DFT results

According to DFT (PBEsol), InAlO3 (indium aluminum oxide) (No. 167) has an average electron effective mass of 0.28 m0.
According to r2SCAN meta-GGA, CsPbBrCl2 (P4/mmm) has an average electron effective mass of 0.23 m0.
According to PBE+D4, cubic diamond (carbon) (ε_biax = -1.5% in the (001) plane) has an average electron effective mass of 0.40 m0. Experiment gives unstrained C (diamond, Fd-3m) an electron mass of 0.386 m_e (single crystal, conductivity, time-resolved cyclotron resonance).
At the DFT (PBEsol) level, TiHfSrBaO6 (No. 129) (remark: doubtful) shows an average electron effective mass of 0.65 m0.
According to DFT (PBEsol), Y2InGaO6 (yttrium indium gallium oxide) (No. 187) has an average electron effective mass of 0.37 m0.
At the r2SCAN meta-GGA level, BST 50/50 (BaSrTi2O6) (No. 123) (-2.4% uniaxial deformation along [100]) shows an average electron effective mass of 0.61 m0.
According to DFT (PBEsol), Ba2ScNbO6 (barium scandium niobium oxide) (No. 123) (remark: doubtful) has an average electron effective mass of 0.43 m0.
According to WC, Mg7SeSTe5 (No. 8) has an average electron effective mass of 0.19 m0.
According to DFT (PBE), Cd2ZnS2Se (P3m1) (+2.25% biaxial strain in the (0001) plane, other dimensions held) has an average electron effective mass of 0.11 m0.
According to r2SCAN meta-GGA, Sc5GaN6 (P-6m2) has an average electron effective mass of 0.56 m0.
At the SCAN level, SnTiBiNaO6 (No. 146) (-1% uniaxial deformation along [11-20]) shows an average electron effective mass of 0.74 m0.
At the r²SCAN+D3(BJ) level, Mg3Al2SnO8 (magnesium aluminum tin oxide) (No. 8) shows an average electron effective mass of 0.37 m0.
At the DFT (PBE) level, defect chalcopyrite ZnGa2S4 (I-4) (+2% biaxial strain in the (001) plane, other dimensions held) shows an average electron effective mass of 0.22 m0.
At the r2SCAN meta-GGA level, W3MoO12 (tungsten molybdenum oxide) (No. 107) (at 6 GPa) (remark: doubtful) shows an average electron effective mass of 0.26 m0.
At the revPBE level, nickel monoxide (NiO) (No. 166) (+2.4% uniaxial deformation along [0001]) (remark: doubtful: the k-points may have missed a band edge, or a crossing of bands) shows an average electron effective mass of 0.99 m0.
According to DFT (PBE), Mg4S2SeTe (R3m) has an average electron effective mass of 0.23 m0.